DFT results

CaTiPb₂O₆ (F4̄3m, no. 216) by PBEsol → calculated Eg (direct) 2.007 eV
Tl₃NbO₄ (I4̄2m, no. 121) by mBJ → orientationally averaged effective hole mass (harmonic average) 1.070 m0
In₂B₂As₃Bi (Fmm2, no. 42) by PET-OMat-S (machine-learned potential) → heat of formation 0.3 eV/atom
Gd₂Cu₂In (P4/mbm, no. 127) by r2SCAN → min. optical phonon freq. at Γ (imag. as negative) 70.86 cm-1
TaMo2C2 (R-3m) by AM05 → density of states within about 0.2 eV of the Fermi energy 0.482 states/eV per atom
Co₂RhAl (P4/mmm, no. 123) by HSE06 → volume per atom 13 Å³ per atom
Cs₂NpBr₆ (Fm3̄m, no. 225) by PBEsol+SOC (remark: not the ground state) → calculated band gap 0.4 eV
BaHgSi (P6₃/mmc, no. 194) by r2SCAN → density of states within about 0.2 eV of the Fermi energy 0.231 states/eV per atom, GH 30.53 GPa, VRH Young's modulus 75.07 GPa, elastic stiffness constant C11 99.37 GPa, elastic stiffness constant C12 23.54 GPa, elastic stiffness constant C13 27.94 GPa
TiW₂Mn (P4/nmm, no. 129), +1.2% biaxial strain in the (001) plane by MGGAC → density of states within about 0.2 eV of the Fermi energy 0.514 states/eV per atom
VMnCo₄Ga₂ (R3m, no. 160), R3m order with 25% unlike pairs by r2SCAN → heat of formation -0.3 eV/atom
FeGaSn (Pmmm, no. 47) by LDA (remark: not the ground state; doubtful) → density of states within about 0.2 eV of the Fermi energy 0.740 states/eV per atom, average vF 4.181 10⁵ m/s
Sn2ZnCdTe4 (P3m1), +2% biaxial strain in the (0001) plane, other dimensions held by sX-LDA → calculated Eg (direct) 0.634 eV
δ-Mn₂O₃ by LDA → magnetic moment 1.5 μ_B/atom
delafossite LaCuO2 (R-3m) by r2SCAN+D4 → average electron effective mass 0.74 m0
PtCu₃ (Pm3̄m, no. 221) by TM → density of states within about 0.2 eV of the Fermi energy 0.475 states/eV per atom
Ta₂Re₇ (P3̄m1, no. 164) by sX-LDA → density of states within about 0.2 eV of the Fermi energy 0.660 states/eV per atom